Calculated properties

Task: estimate the AK13 result for K2Rb2SSe in P4mm.
Answer: k at 193 nm 0.411 and long-wavelength index of refraction (isotropic average) 1.643

Task: estimate the HSE06 result for ordered Cs0.25K0.75H in I4/mmm.
Answer: calculated band gap 3.56 eV

Task: estimate the rev-vdW-DF2 result for AlAsSiS in P3m1.
Answer: stiffness matrix element C13 12.33 GPa, stiffness matrix element C33 29.15 GPa, stiffness matrix element C44 8.22 GPa and νH 0.248

Task: estimate the rVV10 result for Br3F in Cmc2_1 (at 2 gigapascals) (remark: without LO-TO splitting).
Answer: highest Γ-point phonon frequency 344 cm-1